With r²SCAN+rVV10, we obtain for VPtTe₄ (space group C2/m) a field gradient Vzz (V) of -4.67 ×10²¹ V/m², a field gradient's asymmetry (V) of 0.87, a quadrupole coupling size (V) of 5.88 MHz and a highest NQR line (V) of 1.16 MHz.
Calculations on Al₅Pt₂La (space group Immm) with r2SCAN yield a field gradient Vzz (La) of 16.3 ×10²¹ V/m², a field gradient's asymmetry (La) of 0.11, a quadrupole coupling size (La) of 81.2 MHz and a highest NQR line (La) of 17.4 MHz.
Calculations on C₈H₁₈N₂S (space group P1̄) with r²SCAN+rVV10 yield a field gradient Vzz (S) of -12.9 ×10²¹ V/m², a field gradient's asymmetry (S) of 0.28, a quadrupole coupling size (S) of 21.7 MHz and a highest NQR line (S) of 11.0 MHz.
Calculations on CrNbI6 (space group Cm) with r²SCAN+U+rVV10 yield a field gradient Vzz (Cr) of -3.72 ×10²¹ V/m², a field gradient's asymmetry (Cr) of 0.07, a quadrupole coupling size (Cr) of 13.5 MHz, a highest NQR line (Cr) of 6.76 MHz, a field gradient Vzz (Nb) of -10.2 ×10²¹ V/m² and a field gradient's asymmetry (Nb) of 0.30.
Calculations on C₅H₅CoN₂S₂ (space group P2₁/c) with r²SCAN+rVV10 yield a field gradient Vzz (Co) of 11.7 ×10²¹ V/m², a field gradient's asymmetry (Co) of 0.94, a quadrupole coupling size (Co) of 119 MHz and a highest NQR line (Co) of 23.1 MHz.
With r2SCAN, we obtain for AlZnHf₄ (space group C2/m) a field gradient Vzz (Zn) of 1.88 ×10²¹ V/m², a field gradient's asymmetry (Zn) of 0.80, a quadrupole coupling size (Zn) of 5.55 MHz, a highest NQR line (Zn) of 1.52 MHz, a field gradient Vzz (Al) of 0.61 ×10²¹ V/m² and a field gradient's asymmetry (Al) of 0.61.
Calculations on CsMnCl₃·2H₂O (space group Pcca) with r²SCAN+U yield a field gradient Vzz (Cs) of -4.06 ×10²¹ V/m², a field gradient's asymmetry (Cs) of 0.27, a quadrupole coupling size (Cs) of 0.337 MHz, a highest NQR line (Cs) of 0.072 MHz, a field gradient Vzz (Mn) of 1.64 ×10²¹ V/m² and a field gradient's asymmetry (Mn) of 0.25.
With r2SCAN, we obtain for RhMgSr (space group P4/nmm) a field gradient Vzz (Sr) of 0.77 ×10²¹ V/m², a field gradient's asymmetry (Sr) of 0.00, a quadrupole coupling size (Sr) of 5.64 MHz, a highest NQR line (Sr) of 0.941 MHz, a field gradient Vzz (Mg) of -0.11 ×10²¹ V/m² and a field gradient's asymmetry (Mg) of 0.00.
Calculations on SnMgSb (space group P2₁/m) with r²SCAN+rVV10 yield a field gradient Vzz (Sb) of 15.8 ×10²¹ V/m², a field gradient's asymmetry (Sb) of 0.61, a quadrupole coupling size (Sb) of 207 MHz and a highest NQR line (Sb) of 58.4 MHz.
Calculations on HfCaO₃ (space group P4/mbm) with r2SCAN yield a field gradient Vzz (Ca) of 4.87 ×10²¹ V/m², a field gradient's asymmetry (Ca) of 0.81, a quadrupole coupling size (Ca) of 4.80 MHz, a highest NQR line (Ca) of 0.957 MHz, a field gradient Vzz (Hf) of -3.58 ×10²¹ V/m² and a field gradient's asymmetry (Hf) of 0.00.
With r2SCAN, we obtain for Mn₂Np (space group Fd3̄m) a field gradient Vzz (Np) of 0.00 ×10²¹ V/m², a field gradient Vzz (Mn) of -4.07 ×10²¹ V/m², a field gradient's asymmetry (Mn) of 0.00, a quadrupole coupling size (Mn) of 32.5 MHz and a highest NQR line (Mn) of 9.74 MHz.
With r2SCAN, we obtain for Ta₂LaLi₂O₇ (space group I4/mmm) a field gradient Vzz (Li) of 0.25 ×10²¹ V/m², a field gradient's asymmetry (Li) of 0.00, a quadrupole coupling size (Li) of 0.241 MHz, a highest NQR line (Li) of 0.121 MHz, a field gradient Vzz (La) of -0.75 ×10²¹ V/m² and a field gradient's asymmetry (La) of 0.00.
Calculations on VScTlCl₆ (space group P3̄1c) with r²SCAN+U+rVV10 yield a field gradient Vzz (V) of 0.041 ×10²¹ V/m², a field gradient's asymmetry (V) of 0.00, a quadrupole coupling size (V) of 0.052 MHz, a highest NQR line (V) of 0.011 MHz, a field gradient Vzz (Cl) of -6.22 ×10²¹ V/m² and a field gradient's asymmetry (Cl) of 0.08.
With r2SCAN, we obtain for ZnPd₂Zr₃ (space group P4/mmm) a field gradient Vzz (Pd) of -5.09 ×10²¹ V/m², a field gradient's asymmetry (Pd) of 0.00, a quadrupole coupling size (Pd) of 81.2 MHz, a highest NQR line (Pd) of 24.4 MHz, a field gradient Vzz (Zn) of 1.33 ×10²¹ V/m² and a field gradient's asymmetry (Zn) of 0.00.
Calculations on Ga₅FeU (space group P4/mmm) with r2SCAN yield a field gradient Vzz (Fe) of -1.97 ×10²¹ V/m² and a field gradient's asymmetry (Fe) of 0.00.
Calculations on InPd₃Sr₂Ge₄ (space group P4̄m2) with r2SCAN yield a field gradient Vzz (Sr) of 2.72 ×10²¹ V/m², a field gradient's asymmetry (Sr) of 0.54, a quadrupole coupling size (Sr) of 20.0 MHz, a highest NQR line (Sr) of 3.26 MHz, a field gradient Vzz (In) of -4.94 ×10²¹ V/m² and a field gradient's asymmetry (In) of 0.00.